With r2SCAN meta-GGA, we obtain for Mg3TaN3F (Pm-3m) a formation enthalpy of -1.62 eV atom⁻¹.
Calculations on FeAl₂V₃O₁₂ (C2/m) with r2SCAN+U yield a formation enthalpy of -2.52 eV atom⁻¹.